Calculated properties

According to r²SCAN, Gd2H4S (#166) has an elastic constant (C11) of 195 GPa, an elastic constant (C12) of 49.0 GPa, an elastic constant (C13) of 32.1 GPa, an elastic constant (C33) of 176 GPa, an elastic constant (C44) of 47.3 GPa and an elastic constant (C14) of 6.8 GPa.